Crystal  Space group  Theory  Result
Sr8Rh3Ag2  Cmmm  r²SCAN  NN Sr–Rh separation 3.11 angstrom; NN Sr–Ag separation 3.29 angstrom
Er3Pd8Sb4  Fm-3m, #225  r²SCAN  NN Pd–Sb separation 2.68 angstrom; NN Er–Sb separation 2.97 angstrom
AlAs3S5Cl4  P2_1/m, #11  r²SCAN+rVV10  nearest-neighbour S–S distance 2.00 angstrom; NN Al–Cl separation 2.13 angstrom; NN As–S separation 2.24 angstrom
La4RhAsTe2  P2/m, #10  r²SCAN+rVV10  NN La–Rh separation 2.81 angstrom; NN La–As separation 3.00 angstrom; NN La–Te separation 3.24 angstrom
Zn3(PO4)2  P21/c  r²SCAN  NN P–O separation 1.53 angstrom; NN Zn–O separation 1.99 angstrom
In3Te2Se2  C2/m, #12  r²SCAN+rVV10  NN In–Se separation 2.75 angstrom; NN In–Te separation 2.90 angstrom
ScPdPt  Cmcm  r²SCAN  NN Sc–Pt separation 2.67 angstrom; nearest-neighbour Pd–Pd distance 2.71 angstrom
Ba3RuN3  P63/m  r²SCAN  NN Ru–N separation 1.84 angstrom; NN Ba–N separation 2.83 angstrom
Pr4MgCo  F-43m, #216  r²SCAN  NN Pr–Co separation 2.88 angstrom; nearest-neighbour Mg–Mg distance 3.11 angstrom; NN Pr–Mg separation 3.44 angstrom
WB2  Pmmn  r²SCAN  nearest-neighbour B–B distance 1.79 angstrom; NN W–B separation 2.27 angstrom
Na2PbVCl8  P2/m  r²SCAN+U+rVV10  NN V–Cl separation 2.34 angstrom; NN Pb–Cl separation 2.67 angstrom; NN Na–Cl separation 2.69 angstrom
CsMgRhCl6  P312, #149  r²SCAN+rVV10  NN Rh–Cl separation 2.35 angstrom; NN Mg–Cl separation 2.49 angstrom; NN Cs–Cl separation 3.41 angstrom
La4InGe  C2/c, #15  r²SCAN  NN La–Ge separation 3.16 angstrom; NN La–In separation 3.32 angstrom
Sc3IrO  Pm-3m, #221  r²SCAN  NN Sc–O separation 2.15 angstrom; NN Sc–Ir separation 3.03 angstrom
CrPd14Al  P4/mmm, #123  r²SCAN  NN Pd–Al separation 2.71 angstrom; NN Cr–Pd separation 2.72 angstrom; nearest-neighbour Pd–Pd distance 2.72 angstrom
Ra2CrTaO6  Fm-3m  r²SCAN+U  NN Ta–O separation 2.02 angstrom; NN Cr–O separation 2.07 angstrom; NN Ra–O separation 2.89 angstrom
Ho5PdSb2  Pnma, #62  r²SCAN+rVV10  NN Ho–Pd separation 2.79 angstrom; NN Ho–Sb separation 3.08 angstrom
Na2TlBiSe4  P2/m, #10  r²SCAN+rVV10  NN Tl–Se separation 2.86 angstrom; NN Bi–Se separation 2.93 angstrom; NN Na–Se separation 2.97 angstrom
Cs4PbS3  P2_1, #4  r²SCAN+rVV10  NN Pb–S separation 2.61 angstrom; NN Cs–S separation 3.25 angstrom
RbNiScF6  Imma  r²SCAN+U  NN Ni–F separation 1.96 angstrom; NN Sc–F separation 2.00 angstrom; NN Rb–F separation 2.81 angstrom
Li4Sr3Ge2N6  C2/m, #12  r²SCAN  NN Ge–N separation 1.83 angstrom; NN Li–N separation 1.98 angstrom; NN Sr–N separation 2.62 angstrom
olivine NaYbGeO4  -  r²SCAN  NN Ge–O separation 1.73 angstrom; NN Yb–O separation 2.17 angstrom; NN Na–O separation 2.33 angstrom
CoNiZn2  P4/mmm, #123  r²SCAN  NN Ni–Zn separation 2.48 angstrom; NN Co–Zn separation 2.55 angstrom
Rb3La2NdTe6  C2/m, #12  r²SCAN+rVV10  NN Nd–Te separation 3.20 angstrom; NN La–Te separation 3.24 angstrom; NN Rb–Te separation 3.63 angstrom